Relaxed structures from a DFT study of an O vacancy holding one H in amorphous In-Ge oxide (In:Ge = 5:1)

They can include metastable forms and reference structures, such as a clean host or a free molecule. Learned potentials proposed many of the starting structures, and made any amorphous part.

A periodic cell (Ge10HIn50O94, charge +1), relaxed in r2SCAN:
155
Lattice="12.6658 0 0 0 12.6658 0 0 0 12.6658" pbc="T T T"
O 11.587 4.328 0.136
Ge 8.367 4.926 0.103
O 9.149 6.48 0.135
O 3.496 5.25 0.199
Ge 8.871 9.887 0.205
In 11.071 12.181 0.216
In 3.189 2.324 0.337
O 7.185 9.425 0.251
O 4.803 8.077 0.413
O 9.014 11.633 0.406
O 2.945 0.147 0.518
O 6.666 5.128 0.73
O 12.535 0.937 0.943
In 0.283 8.75 0.856
O 11.591 7.074 0.962
In 11.168 2.531 1.104
O 2.43 9.548 1.054
O 6.498 12.261 1.076
O 8.906 3.693 1.272
O 12.304 10.865 1.409
In 6.776 2.694 1.497
O 9.821 9.333 1.547
O 4.802 2.074 1.601
O 1.995 3.446 1.624
Ge 2.876 4.999 1.837
In 1.235 12.287 1.75
In 4.671 0.011 1.936
In 6.136 8.892 1.936
In 12.238 5.398 2.026
In 9.68 7.327 2.046
O 1.567 6.039 2.392
O 4.612 10.445 2.539
In 8.124 12.028 2.474
Ge 2.981 9.77 2.681
O 7.817 1.399 2.797
O 11.968 3.442 2.753
O 7.655 7.424 2.821
In 6.228 5.722 2.891
O 4.963 7.425 2.93
O 4.193 4.746 2.951
O 10.344 5.609 3.041
O 0.196 8.634 2.964
O 2.41 0.948 3.093
O 10.141 11.889 3.115
O 6.963 3.82 3.344
In 11.361 10.094 3.339
O 1.91 11.006 3.276
In 1.049 2.49 3.413
In 9.085 3.966 3.441
O 7.202 10.224 3.413
O 5.387 0.067 3.954
H 12.32 1.198 3.981
O 10.214 8.264 4.013
O 2.99 8.613 3.967
In 1.243 7.345 4.252
In 8.283 8.813 4.548
In 10.564 0.654 4.594
In 6.8 1.62 4.647
Ge 4.397 7.41 4.63
In 5.428 10.717 4.716
O 9.664 2.521 4.752
O 12.611 5.794 4.826
In 3.41 0.621 4.949
O 1.942 3.531 4.985
O 5.642 5.963 4.966
In 3.941 4.351 5.09
In 10.626 6.406 5.079
O 12.136 11.011 5.11
O 8.265 12.653 5.139
O 8.828 5.178 5.233
O 3.041 6.374 5.158
O 4.691 2.29 5.274
In 1.578 10.714 5.385
O 5.281 8.659 5.494
O 3.64 11.233 5.557
O 1.032 8.74 5.901
O 1.627 0.136 6.016
O 9.467 10.194 6.03
O 7.971 7.78 6.3
In 0.593 4.315 6.365
In 7.115 5.792 6.444
O 6.73 10.586 6.38
Ge 8.254 11.434 6.388
O 7.257 2.507 6.508
O 11.048 0.599 6.609
In 9.16 3.479 6.61
O 11.2 4.009 6.95
O 10.905 7.121 7
In 11.331 11.258 7.023
O 4.797 4.467 7.06
In 5.211 2.412 7.402
In 6.322 8.726 7.422
In 1.314 7.565 7.538
O 6.03 0.322 7.642
O 0.857 2.714 7.845
O 8.451 5.038 7.91
O 0.522 5.736 7.888
O 3.39 7.638 7.869
In 9.571 8.369 7.857
O 8.84 12.056 7.923
In 2.092 0.253 8.003
In 11.572 2.072 8.006
O 3.441 1.809 8.206
O 6.258 6.715 8.21
In 7.773 1.202 8.403
O 9.491 2.371 8.45
In 11.117 5.58 8.472
In 4.367 5.903 8.546
O 10.823 9.973 8.614
O 0.146 11.986 8.592
O 7.995 9.244 8.747
O 3.217 11.386 8.966
O 1.208 8.888 9.134
O 5.356 9.558 9.096
In 5.356 11.709 9.089
O 6.282 2.539 9.269
In 3.293 9.178 9.31
In 2.253 2.979 9.494
O 2.812 4.985 9.452
O 9.829 6.837 9.646
In 7.759 5.751 9.704
In 9.209 11.131 9.825
O 11.079 3.993 9.971
O 1.68 0.955 10.131
O 11.699 1.542 10.075
In 12.437 9.991 10.076
Ge 0.02 0.109 10.245
O 8.424 0.688 10.383
O 5.696 4.811 10.496
O 7.15 11.136 10.451
In 6.965 9.07 10.637
In 9.689 2.363 10.66
Ge 5.611 3.053 10.784
O 12.505 6.122 10.802
O 3.752 7.327 10.815
O 11.074 11.723 10.78
O 4.942 12.66 10.919
O 3.895 2.738 11.113
In 2.08 5.935 11.142
O 6.945 7.095 11.055
In 2.949 12.033 11.135
O 8.525 4.269 11.153
Ge 12.255 4.416 11.188
O 9.237 9.363 11.241
O 1.222 3.802 11.261
O 3.364 9.931 11.294
O 0.84 11.531 11.288
In 10.742 7.284 11.527
O 11.896 8.964 11.73
In 6.895 0.111 11.778
In 5.286 6.253 12.03
O 6.611 2.322 12.062
Ge 3.262 8.511 12.32
O 1.757 7.561 12.437
O 10.039 1.448 12.534

A periodic cell (Ge10HIn50O94, charge +1), relaxed in HSE06:
155
Lattice="12.6658 0 0 0 12.6658 0 0 0 12.6658" pbc="T T T"
O 11.612 4.323 0.121
Ge 8.354 4.928 0.096
O 9.168 6.464 0.128
O 3.497 5.285 0.21
Ge 8.889 9.897 0.202
In 11.113 12.175 0.19
O 7.21 9.423 0.254
In 3.242 2.27 0.374
O 4.802 8.082 0.421
O 9.076 11.629 0.441
O 2.969 0.113 0.553
O 6.67 5.173 0.721
O 12.558 0.911 0.933
In 0.281 8.749 0.856
O 11.593 7.075 0.956
O 6.55 12.24 1.044
In 11.237 2.52 1.066
O 2.433 9.533 1.06
O 8.887 3.699 1.266
O 12.315 10.87 1.424
In 6.798 2.677 1.514
O 9.834 9.311 1.526
O 4.841 2.012 1.63
O 2.043 3.413 1.617
Ge 2.88 4.982 1.83
In 1.244 12.289 1.786
In 6.164 8.874 1.929
In 4.739 12.613 1.915
In 12.231 5.399 1.988
In 9.682 7.324 2.037
O 1.553 5.985 2.4
O 4.632 10.418 2.525
In 8.154 12.019 2.464
O 11.987 3.447 2.716
Ge 2.999 9.758 2.673
O 7.782 1.366 2.824
O 7.678 7.425 2.825
In 6.239 5.718 2.891
O 5.012 7.417 2.943
O 4.191 4.744 2.951
O 10.364 5.618 3.037
O 0.206 8.624 2.959
O 2.336 0.956 3.133
O 10.123 11.854 3.193
O 6.989 3.837 3.316
O 1.943 10.995 3.278
In 1.038 2.52 3.43
In 9.096 3.99 3.433
In 11.391 10.093 3.351
O 7.214 10.223 3.41
O 5.377 0.032 3.944
O 3.012 8.575 3.925
H 12.256 1.217 3.964
O 10.226 8.275 4.006
In 1.263 7.334 4.243
In 8.317 8.845 4.538
In 10.524 0.681 4.604
Ge 4.418 7.391 4.626
In 6.778 1.581 4.671
O 9.64 2.545 4.749
In 5.439 10.692 4.714
In 3.406 0.582 4.924
O 12.619 5.827 4.872
O 1.904 3.558 4.993
O 5.659 5.943 4.979
In 3.914 4.327 5.073
O 3.064 6.365 5.137
In 10.644 6.431 5.071
O 12.173 10.957 5.133
O 8.249 0.007 5.186
O 8.856 5.198 5.227
O 4.674 2.249 5.273
In 1.602 10.689 5.385
O 5.269 8.645 5.507
O 3.651 11.205 5.525
O 1.083 8.718 5.889
O 1.666 0.095 6.042
O 9.469 10.224 6.046
O 7.978 7.832 6.286
In 0.578 4.345 6.39
In 7.175 5.867 6.406
O 6.729 10.586 6.378
Ge 8.246 11.442 6.413
O 7.229 2.51 6.511
O 11.04 0.591 6.603
In 9.131 3.491 6.607
O 11.176 4.016 6.95
O 4.64 4.407 7.05
O 10.86 7.126 6.999
In 11.349 11.261 7.01
In 5.174 2.399 7.405
In 6.316 8.733 7.426
In 1.276 7.594 7.558
O 6.011 0.326 7.68
O 0.83 2.767 7.856
O 8.429 5.057 7.902
O 0.488 5.771 7.9
O 3.341 7.639 7.899
In 9.578 8.396 7.873
O 8.798 12.071 7.95
In 2.111 0.225 8.018
In 11.56 2.08 7.977
O 3.417 1.798 8.227
O 6.217 6.697 8.15
In 7.747 1.227 8.412
O 9.474 2.378 8.435
In 11.085 5.583 8.458
In 4.321 5.895 8.464
O 10.82 10.001 8.608
O 0.151 11.993 8.576
O 7.981 9.231 8.737
O 3.22 11.376 8.987
O 1.195 8.941 9.119
O 5.35 9.56 9.097
In 5.346 11.701 9.108
O 6.239 2.543 9.278
In 3.288 9.171 9.331
In 2.243 2.984 9.49
O 2.844 4.979 9.486
In 7.731 5.742 9.697
O 9.839 6.842 9.652
In 9.207 11.174 9.832
O 11.687 1.536 10.026
O 11.069 4.01 9.974
O 1.672 0.952 10.129
In 12.418 9.998 10.085
Ge 0.02 0.118 10.212
O 8.405 0.721 10.39
O 7.149 11.153 10.447
O 5.713 4.814 10.525
In 9.699 2.371 10.646
In 6.991 9.089 10.63
Ge 5.6 3.069 10.801
O 12.518 6.132 10.819
O 3.738 7.343 10.842
O 11.074 11.739 10.765
O 4.919 12.634 10.937
O 6.93 7.116 11.011
O 8.513 4.274 11.149
In 2.928 12.019 11.148
O 3.896 2.741 11.155
O 1.212 3.812 11.231
Ge 12.258 4.431 11.168
In 2.098 5.927 11.162
O 9.23 9.421 11.225
O 3.334 9.925 11.304
O 0.82 11.545 11.27
In 10.763 7.265 11.527
O 11.887 8.962 11.73
In 6.869 0.134 11.754
In 5.29 6.277 12.018
O 6.587 2.327 12.08
Ge 3.257 8.504 12.33
O 1.753 7.56 12.447
O 10.096 1.461 12.506

A periodic cell (Ge10HIn50O94, net moment 1 μB), relaxed in r2SCAN:
155
Lattice="12.6658 0 0 0 12.6658 0 0 0 12.6658" pbc="T T T"
Ge 8.198 4.991 0.064
O 9.128 6.468 0.137
O 3.493 5.363 0.19
O 7.095 9.348 0.188
Ge 8.784 9.797 0.162
O 8.816 11.546 0.38
In 10.82 12.067 0.362
O 3.101 12.65 0.419
In 2.883 2.257 0.486
O 4.7 8.064 0.504
O 10.202 1.371 0.616
O 6.553 5.309 0.739
In 12.085 2.296 0.781
In 0.246 8.65 0.843
O 11.636 6.916 1.042
O 2.369 9.676 0.994
O 6.485 12.284 1.027
O 8.619 3.626 1.085
In 1.233 11.997 1.174
O 12.19 10.809 1.341
O 9.781 9.262 1.479
In 6.511 2.753 1.554
O 1.239 1.373 1.78
O 4.541 2.023 1.765
O 2.005 3.729 1.762
Ge 2.942 5.207 1.858
In 6.095 8.939 1.938
In 4.691 12.598 1.87
In 9.673 7.25 2.047
In 12.332 5.425 2.334
O 1.686 6.348 2.316
O 12.024 3.404 2.525
O 4.627 10.479 2.51
In 8.055 12.114 2.475
Ge 2.952 9.924 2.617
O 7.672 1.47 2.785
O 7.622 7.487 2.787
O 0.285 8.813 2.925
O 4.241 4.877 2.983
O 10.233 5.474 2.971
In 6.24 5.818 2.963
O 10.083 11.904 2.994
O 4.939 7.553 3.051
O 2.057 11.373 3.092
In 9.082 3.743 3.187
O 6.922 3.89 3.305
In 11.281 10.069 3.274
O 7.151 10.285 3.426
In 1.037 2.526 3.499
O 5.424 0.111 3.922
O 10.223 8.216 3.954
O 2.911 8.907 4.022
H 12.451 1.321 4.249
In 1.249 7.431 4.197
O 12.587 5.847 4.425
In 8.31 8.861 4.456
In 10.608 0.536 4.587
O 9.636 2.4 4.609
In 6.868 1.719 4.709
Ge 4.409 7.492 4.733
In 3.533 0.813 4.775
In 5.386 10.822 4.795
O 12.068 11.138 4.88
O 1.942 3.611 5.041
In 3.93 4.458 5.135
O 8.737 5.073 5.099
O 5.611 6.043 5.075
In 10.609 6.153 5.055
O 8.24 0.016 5.161
O 3.008 6.505 5.152
In 1.557 10.59 5.159
O 4.778 2.422 5.255
O 3.524 11.522 5.505
O 5.147 8.811 5.607
O 0.919 8.692 5.85
O 9.353 10.226 5.979
O 7.918 7.804 6.181
O 11.175 4.353 6.445
In 7.238 5.752 6.414
O 7.21 2.766 6.498
In 9.265 3.409 6.465
In 0.599 4.145 6.531
O 6.653 10.694 6.506
Ge 8.217 11.52 6.465
O 11.069 0.638 6.587
O 10.88 7.224 6.825
O 1.135 11.509 6.908
In 11.739 11.408 7.034
O 4.505 4.419 7.166
In 5.18 2.433 7.434
In 6.356 8.672 7.408
In 1.386 7.584 7.495
In 9.642 8.63 7.509
O 6.162 0.472 7.634
O 0.49 5.797 7.742
O 8.691 5.129 7.849
O 0.786 2.537 7.9
O 3.454 7.609 7.893
O 8.792 12.13 8.009
In 1.945 0.195 8.158
O 3.367 1.704 8.153
In 10.991 5.656 8.237
O 6.295 6.609 8.158
O 9.524 2.407 8.262
In 11.509 1.857 8.368
O 10.951 10.068 8.509
In 7.829 1.36 8.603
In 4.358 5.858 8.685
O 8.086 9.187 8.668
O 3.323 11.379 8.933
In 5.456 11.717 8.944
O 12.482 12.564 8.856
O 1.232 8.843 9.143
O 5.418 9.55 9.065
O 6.167 2.569 9.345
In 3.319 9.196 9.291
O 11.452 3.976 9.372
O 2.688 4.937 9.52
In 2.287 2.891 9.58
In 7.92 5.854 9.629
O 9.929 6.763 9.715
In 9.326 11.055 9.77
In 12.426 9.911 10.123
O 1.701 0.94 10.304
O 7.258 11.209 10.336
O 11.542 1.688 10.518
O 5.504 4.825 10.516
O 8.468 0.943 10.612
In 7.006 9.107 10.55
Ge 12.628 0.187 10.67
O 5.038 0.035 10.764
O 3.733 7.333 10.793
Ge 5.47 3.078 10.864
Ge 12.231 4.154 10.905
O 11.042 11.625 10.917
O 12.567 5.898 10.998
O 6.931 7.111 10.954
In 3.075 12.023 11.029
O 8.42 4.319 11.117
O 0.997 11.306 11.081
In 2.049 5.882 11.245
O 9.175 9.351 11.19
O 3.784 2.688 11.264
O 3.565 9.943 11.276
O 1.151 3.564 11.409
In 9.639 2.401 11.492
In 10.832 7.039 11.574
In 6.883 0.111 11.741
O 11.829 8.817 11.732
In 5.274 6.338 11.997
O 6.458 2.367 12.153
O 11.142 3.816 12.254
O 1.733 7.662 12.349
Ge 3.26 8.551 12.278
O 0.003 0.49 12.494

A periodic cell (Ge10HIn50O94, net moment 1 μB), relaxed in HSE06:
155
Lattice="12.6658 0 0 0 12.6658 0 0 0 12.6658" pbc="T T T"
Ge 8.194 4.981 0.077
O 9.142 6.441 0.149
O 3.495 5.385 0.203
O 7.102 9.361 0.196
Ge 8.788 9.798 0.169
In 10.845 12.061 0.282
O 8.857 11.535 0.42
O 3.09 12.633 0.441
In 2.926 2.22 0.507
O 4.702 8.067 0.503
O 10.229 1.354 0.58
O 6.561 5.344 0.733
In 12.094 2.289 0.764
In 0.237 8.648 0.835
O 11.629 6.917 1.045
O 2.366 9.656 0.996
O 6.523 12.328 1.015
O 8.604 3.629 1.114
In 1.214 12.022 1.218
O 12.177 10.833 1.341
O 9.784 9.24 1.467
In 6.536 2.709 1.567
O 1.214 1.377 1.781
O 4.575 1.979 1.769
O 2.072 3.68 1.761
Ge 2.946 5.184 1.861
In 6.098 8.926 1.93
In 4.721 12.567 1.857
In 9.663 7.249 2.05
O 1.678 6.294 2.333
In 12.314 5.452 2.351
O 12.068 3.435 2.474
O 4.63 10.471 2.482
In 8.079 12.113 2.462
Ge 2.957 9.925 2.603
O 7.669 1.452 2.826
O 7.618 7.484 2.785
O 0.271 8.796 2.904
O 4.234 4.888 3.002
O 10.219 5.483 2.987
In 6.229 5.814 2.954
O 4.958 7.553 3.06
O 2.062 11.363 3.087
O 10.062 11.885 3.088
In 9.045 3.782 3.214
O 6.908 3.896 3.286
In 11.293 10.071 3.285
O 7.146 10.286 3.414
In 1.016 2.533 3.497
O 5.421 0.088 3.918
O 10.205 8.228 3.95
O 2.914 8.9 3.991
In 1.264 7.437 4.186
H 12.431 1.341 4.252
O 12.564 5.898 4.418
In 8.302 8.871 4.434
In 10.534 0.574 4.612
O 9.642 2.45 4.614
In 6.835 1.69 4.729
Ge 4.431 7.472 4.736
In 3.537 0.776 4.762
In 5.393 10.8 4.787
O 12.117 11.049 4.905
O 1.904 3.63 5.038
In 3.908 4.444 5.136
O 8.723 5.096 5.115
O 5.621 6.038 5.075
In 10.602 6.166 5.062
O 3.023 6.505 5.145
O 8.228 0.046 5.205
In 1.586 10.566 5.165
O 4.754 2.393 5.27
O 3.543 11.49 5.472
O 5.142 8.799 5.613
O 0.983 8.671 5.858
O 9.322 10.245 5.956
O 7.903 7.846 6.169
O 11.156 4.378 6.446
In 7.246 5.811 6.419
O 7.202 2.725 6.506
In 9.237 3.436 6.472
In 0.577 4.154 6.543
O 6.644 10.7 6.499
Ge 8.201 11.527 6.476
O 11.069 0.621 6.575
O 10.822 7.22 6.835
O 1.179 11.625 6.831
In 11.804 11.428 7.013
O 4.494 4.408 7.153
In 5.168 2.428 7.444
In 6.357 8.691 7.415
In 1.406 7.577 7.509
In 9.646 8.692 7.45
O 6.145 0.468 7.682
O 0.467 5.819 7.727
O 0.766 2.586 7.92
O 8.657 5.133 7.86
O 3.453 7.595 7.933
O 8.766 12.127 8.019
O 6.287 6.629 8.149
In 1.985 0.183 8.184
O 3.35 1.726 8.157
O 9.528 2.387 8.225
In 10.976 5.664 8.239
In 11.512 1.854 8.35
O 10.976 10.086 8.467
In 7.821 1.374 8.595
In 4.367 5.839 8.669
O 8.112 9.199 8.663
O 12.515 12.58 8.827
O 3.335 11.366 8.952
In 5.454 11.715 8.982
O 1.24 8.871 9.116
O 5.431 9.556 9.077
In 3.33 9.184 9.311
O 6.141 2.568 9.357
O 11.426 3.986 9.374
O 2.707 4.937 9.534
In 2.282 2.895 9.586
In 7.937 5.858 9.65
In 9.324 11.031 9.741
O 9.939 6.715 9.758
In 12.422 9.895 10.107
O 1.719 0.93 10.3
O 7.269 11.216 10.351
O 11.541 1.663 10.485
O 5.494 4.833 10.524
In 7.028 9.115 10.548
Ge 12.65 0.188 10.638
O 8.439 0.988 10.61
O 5.021 -0.001 10.8
O 3.723 7.337 10.821
Ge 5.46 3.093 10.874
Ge 12.231 4.161 10.885
O 6.923 7.125 10.933
O 11.038 11.617 10.868
O 12.581 5.892 11.013
O 0.982 11.302 11.027
O 8.408 4.315 11.134
In 3.058 11.997 11.052
O 9.17 9.372 11.195
O 3.781 2.693 11.283
In 2.062 5.873 11.256
O 3.531 9.926 11.285
O 1.139 3.559 11.371
In 9.664 2.393 11.466
In 10.849 7.016 11.595
In 6.875 0.137 11.724
O 11.837 8.802 11.716
In 5.279 6.351 11.993
O 6.436 2.383 12.164
O 11.149 3.788 12.225
Ge 3.25 8.535 12.293
O 1.729 7.645 12.369
O 0.021 0.483 12.464

A periodic cell (Ge10HIn50O94, charge -1), relaxed in r2SCAN:
155
Lattice="12.6658 0 0 0 12.6658 0 0 0 12.6658" pbc="T T T"
Ge 8.208 4.977 0.078
O 3.509 5.378 0.185
O 9.136 6.453 0.159
O 7.09 9.351 0.194
Ge 8.783 9.788 0.181
In 10.816 12.04 0.324
In 2.871 2.263 0.4
O 8.817 11.534 0.408
O 3.103 12.619 0.398
O 4.7 8.064 0.506
O 10.192 1.346 0.643
O 6.559 5.299 0.738
In 12.067 2.256 0.895
In 0.245 8.616 0.859
O 2.351 9.643 0.993
O 8.621 3.615 1.103
O 11.651 6.87 1.075
In 1.221 11.995 1.146
O 6.506 12.312 1.051
O 12.179 10.799 1.338
In 6.498 2.766 1.544
O 9.785 9.231 1.485
O 1.254 1.39 1.654
O 4.537 2.038 1.678
O 2.054 3.721 1.728
In 4.682 12.617 1.85
Ge 2.959 5.206 1.855
In 6.081 8.966 1.944
In 9.691 7.222 2.071
O 1.69 6.328 2.335
In 12.351 5.374 2.393
O 4.606 10.495 2.481
In 8.049 12.14 2.546
Ge 2.939 9.935 2.609
O 12.165 3.355 2.651
O 7.658 1.507 2.804
O 7.625 7.491 2.78
O 0.261 8.789 2.933
O 4.253 4.898 2.987
O 10.235 5.426 2.988
In 6.237 5.839 2.968
O 4.939 7.575 3.057
O 2.016 11.361 3.068
O 10.06 11.863 3.055
In 9.032 3.721 3.219
O 6.891 3.908 3.304
In 11.281 10.067 3.289
O 7.113 10.29 3.442
In 1.295 2.44 3.491
O 5.356 0.136 3.895
H 12.403 1.163 3.912
O 10.203 8.202 3.974
O 2.907 8.922 4.018
In 1.256 7.429 4.206
In 8.284 8.863 4.446
In 10.767 0.597 4.51
O 12.562 5.88 4.471
O 9.655 2.389 4.618
In 3.386 0.869 4.656
In 6.784 1.716 4.714
Ge 4.409 7.52 4.739
In 5.349 10.88 4.828
O 12.106 11.102 4.902
O 1.935 3.785 5.025
O 8.705 5.071 5.11
O 5.615 6.074 5.08
In 10.574 6.155 5.072
O 8.101 12.662 5.118
In 3.945 4.472 5.156
O 3.02 6.532 5.168
In 1.577 10.588 5.184
O 4.764 2.423 5.27
O 3.491 11.574 5.503
O 5.139 8.841 5.613
O 0.929 8.678 5.857
O 9.314 10.241 5.954
O 7.905 7.808 6.181
In 7.212 5.744 6.441
Ge 8.183 11.541 6.444
O 11.101 0.658 6.55
O 7.22 2.739 6.51
In 9.254 3.394 6.459
In 0.574 4.233 6.479
O 11.144 4.374 6.468
O 6.621 10.705 6.545
O 10.853 7.221 6.843
O 1.142 11.376 7.006
In 11.738 11.427 7.031
O 4.591 4.441 7.175
In 5.174 2.415 7.417
In 6.354 8.686 7.41
In 1.383 7.592 7.511
In 9.631 8.657 7.47
O 6.167 0.467 7.658
O 0.462 5.821 7.784
O 0.772 2.628 7.876
O 8.669 5.12 7.866
O 3.458 7.62 7.894
O 8.802 12.142 7.978
In 1.975 0.151 8.14
O 3.345 1.699 8.122
O 6.305 6.643 8.182
In 11.528 1.891 8.344
O 9.538 2.404 8.257
In 10.974 5.658 8.266
O 10.954 10.068 8.492
In 7.837 1.37 8.6
In 4.376 5.874 8.69
O 8.102 9.212 8.671
O 12.489 12.614 8.828
O 3.354 11.366 8.94
In 5.486 11.704 8.961
O 5.43 9.536 9.093
O 1.235 8.81 9.188
O 6.176 2.58 9.325
In 3.325 9.187 9.305
O 11.405 3.986 9.43
In 2.275 2.902 9.523
O 2.707 4.948 9.497
In 7.918 5.841 9.651
In 9.319 11.038 9.74
O 9.921 6.751 9.752
In 12.414 9.892 10.127
O 1.714 0.944 10.294
O 7.269 11.214 10.342
O 11.553 1.701 10.505
O 5.543 4.837 10.512
Ge 12.636 0.196 10.647
O 8.479 0.951 10.616
In 7.022 9.103 10.559
O 5.055 0.025 10.779
Ge 5.489 3.085 10.845
O 3.743 7.329 10.791
Ge 12.244 4.121 10.937
O 11.036 11.613 10.875
O 12.572 5.87 11.039
O 6.951 7.112 10.977
O 0.996 11.305 11.035
In 3.084 12.017 11.021
O 8.454 4.308 11.134
O 3.799 2.699 11.203
In 2.057 5.866 11.234
O 9.174 9.355 11.204
O 3.553 9.935 11.286
O 1.197 3.568 11.371
In 9.673 2.391 11.502
In 10.843 7.008 11.602
O 11.827 8.798 11.747
In 6.904 0.117 11.758
In 5.285 6.343 12.002
O 6.474 2.378 12.135
O 11.193 3.772 12.317
O 1.733 7.638 12.346
Ge 3.252 8.539 12.286
O 12.625 0.462 12.468

A periodic cell (Ge10HIn50O94, charge -1), relaxed in HSE06:
155
Lattice="12.6658 0 0 0 12.6658 0 0 0 12.6658" pbc="T T T"
Ge 8.207 4.966 0.093
O 3.515 5.402 0.198
O 9.154 6.427 0.173
O 7.101 9.357 0.206
Ge 8.79 9.791 0.192
In 10.837 12.038 0.251
In 2.915 2.227 0.409
O 3.095 12.597 0.416
O 4.704 8.063 0.51
O 8.86 11.524 0.452
O 10.22 1.337 0.602
O 6.569 5.328 0.733
In 12.072 2.253 0.88
In 0.238 8.609 0.855
O 2.343 9.616 0.998
O 6.544 12.336 1.038
O 8.61 3.62 1.134
O 11.648 6.865 1.083
In 1.203 12.022 1.182
O 12.167 10.827 1.338
O 9.793 9.207 1.473
O 1.245 1.406 1.625
In 6.518 2.736 1.557
O 4.57 1.995 1.674
O 2.135 3.683 1.725
In 4.714 12.585 1.83
Ge 2.971 5.197 1.858
In 6.081 8.959 1.941
In 9.687 7.22 2.076
In 12.336 5.392 2.414
O 1.686 6.282 2.353
O 4.604 10.487 2.45
O 12.224 3.374 2.613
Ge 2.939 9.942 2.595
In 8.065 12.139 2.55
O 7.639 1.49 2.837
O 7.624 7.487 2.782
O 0.244 8.776 2.917
O 4.252 4.918 3.008
O 10.226 5.433 3.007
In 6.232 5.841 2.965
O 4.96 7.582 3.074
O 2.018 11.36 3.057
O 10.033 11.841 3.149
In 9.004 3.752 3.246
O 6.882 3.917 3.288
In 11.292 10.075 3.295
O 7.099 10.289 3.437
In 1.334 2.461 3.464
H 12.369 1.145 3.834
O 5.332 0.117 3.883
O 10.187 8.214 3.974
O 2.901 8.929 3.995
In 1.271 7.436 4.195
In 8.278 8.876 4.427
In 10.763 0.637 4.505
O 12.547 5.921 4.468
In 3.38 0.862 4.628
O 9.656 2.419 4.619
In 6.756 1.688 4.732
Ge 4.434 7.504 4.75
In 5.342 10.875 4.833
O 12.147 11.046 4.917
O 1.913 3.804 5.034
O 8.048 -0.001 5.14
O 8.697 5.087 5.128
O 5.626 6.072 5.09
In 10.572 6.167 5.079
In 3.928 4.465 5.163
O 3.035 6.539 5.161
In 1.597 10.565 5.188
O 4.753 2.403 5.282
O 3.487 11.575 5.469
O 5.12 8.84 5.628
O 0.976 8.656 5.86
O 9.28 10.256 5.94
O 7.886 7.85 6.171
In 7.233 5.807 6.446
O 11.116 0.648 6.529
O 7.218 2.688 6.525
In 9.232 3.411 6.461
In 0.556 4.254 6.484
O 11.128 4.396 6.467
O 6.601 10.707 6.548
Ge 8.156 11.545 6.451
O 10.787 7.216 6.855
O 1.178 11.396 6.989
In 11.787 11.444 7.016
O 4.562 4.42 7.171
In 5.156 2.402 7.426
In 6.348 8.703 7.421
In 9.629 8.711 7.426
In 1.397 7.594 7.525
O 6.144 0.46 7.709
O 0.436 5.851 7.767
O 0.744 2.694 7.895
O 8.637 5.119 7.88
O 3.454 7.606 7.933
O 8.774 12.141 7.98
O 3.313 1.707 8.107
In 2.013 0.116 8.167
O 9.544 2.382 8.22
O 6.293 6.657 8.171
In 11.532 1.894 8.324
In 10.96 5.664 8.269
O 10.971 10.085 8.459
In 7.826 1.387 8.585
In 4.382 5.855 8.673
O 8.121 9.221 8.67
O 12.52 12.643 8.797
O 3.373 11.347 8.966
In 5.491 11.696 9.006
O 5.443 9.536 9.115
O 1.242 8.826 9.175
O 6.148 2.578 9.333
In 3.334 9.169 9.332
O 11.369 3.999 9.441
In 2.263 2.904 9.515
O 2.726 4.945 9.51
In 7.936 5.84 9.672
In 9.315 11.026 9.714
O 9.929 6.714 9.79
In 12.408 9.877 10.114
O 1.733 0.934 10.289
O 7.282 11.221 10.359
O 11.554 1.681 10.472
O 5.536 4.844 10.521
Ge 12.658 0.2 10.614
O 8.452 0.995 10.609
In 7.048 9.109 10.562
O 3.735 7.331 10.82
O 11.031 11.609 10.829
O 5.043 12.656 10.819
Ge 5.48 3.099 10.852
Ge 12.242 4.136 10.92
O 12.583 5.871 11.048
O 6.947 7.121 10.958
O 0.984 11.304 10.97
In 3.071 11.989 11.044
O 3.795 2.704 11.215
O 8.447 4.303 11.153
In 2.069 5.855 11.243
O 9.172 9.38 11.212
O 1.185 3.572 11.329
O 3.519 9.915 11.301
In 9.702 2.385 11.468
In 10.857 6.991 11.621
In 6.9 0.143 11.746
O 11.836 8.785 11.738
In 5.294 6.353 11.999
O 6.452 2.395 12.145
O 11.205 3.75 12.293
Ge 3.244 8.518 12.304
O 12.641 0.45 12.435
O 1.73 7.615 12.366
